[HSE06] O vacancy near the interface between amorphous Al₂O₃ and bixbyite In₂O₃(001), Al₂O₃ on top, z = 5.1 Å into a-Al₂O₃ (z = 0 at interface 2), bonding neighbors: 3 Al (remark: one site in one model; one charge is only metastable; a nearby site is lower; a lower state of another sort isn't counted; the defect moves or rebonds away from this site; a lower structure may be missing; this method missed its lab check; includes rebonding): vertical level above valence band of bixbyite In2O3 (charge +1 to +2) = 1.90 eV, lattice relaxation energy following the vertical +1 → +2 transition = 2.66 eV, ΔQ (+2/+1) = 11.1 amu^½ Å
[rev-vdW-DF2] Si(001)-(2×1) slab with the remaining surface sites passivated by hydrogen, band of the Ge-B stretch of BH2 bonded to Ge and Si (mixed with the bend of SiH bonded to B and two Si; skeletal bend at SiH bonded to B and two Si; the lower in wavenumber of 2 such; one mode per cell) at the reacting site after the step BH3(g) → BH2* + H* (at the two atoms of one dimer (bare Si and bare Ge)), simulation cell of 2.4 nm² (remark: other bonds also changed, which the equation doesn't show; the product may have lower forms): average bond length for the stretching mode = 2.004 Å
[PBEsol] α-cristobalite SiO2(101) with 4.9 single silanols per nm², band of the antisymmetric C-H stretch of CH2 bonded to C and N (one mode per cell) at the reacting site after the step O-H* + SiMe3(NEt2) → O-SiMe2(NEt2)* + CH4, 1.6 nm² cell (remark: such values missed their lab check in r2SCAN+rVV10; the product may have lower forms): ω_harm = 2994 cm-1
[r2SCAN] amorphous In-Ga-Zn oxide (In:Ga:Zn = 2:1:2), In atom (bonded to 5 O; 3.36 Å from the defect) at interstitial H (charge -1; as a hydroxyl; nearest metals Zn at 2.5 Å, In at 2.7 Å, In at 2.8 Å, In at 3.0 Å and Zn at 3.1 Å) (remark: not checked against measurements; a learned potential made the glass; metals trap two of the electrons, and in HSE06 such forms are almost never as stable as charge +1; includes a lasting rearrangement of the glass; without the cell's charged background, about 0.2 eV higher per unit of positive charge; with the core hole its sign may differ): initial-state In 1s binding energy relative to the average for indium in the defect-free film = -0.17 eV, initial-state In 1s core-level binding energy shift relative to the same atom in the defect-free structure = 0.05 eV